Calculated properties

HSE06@PBE run on Cd₂RbCsF₆ (No. 225), -1% strain applied along the [111] axis finished: computed minimum direct band gap = 5.101 eV
MS2 run on SnGeSi2O8 (C2) (remark: doubtful: it includes the strain energy of another functional's geometry) finished: formation energy per atom = -2.1 eV per atom
PET-MAD-S 1.6+D3(BJ) (machine-learned potential) run on Zn₂CdMg₂Te₅ (No. 44), (010) in-plane biaxial strain of +0.75% finished: volume = 31 Å³/atom
DFT-LDA run on BiGaO₄ (No. 152) (remark: doubtful) finished: harmonic average of the effective mass of holes over crystal directions = 5.072 m0